Calculated properties

According to HSEsol, a Sn_In center in rhombohedral Al1 Ga1 In1 O6 Y1 (space group R3, No. 146) (1 in 4) (remark: doubtful) has a net magnetic moment of the simulation cell (spin only) of 1 μB. According to r²SCAN+rVV10, a C_N center in willemite-II Si3N4 (12.5% C) (remark: doubtful: the cells may be in different spin or electronic states, so their differences needn't come from the stated change) has a net magnetic moment of the simulation cell (spin only) of 1 μB and a largest single-site spin moment (m_max) of 0.393 μB.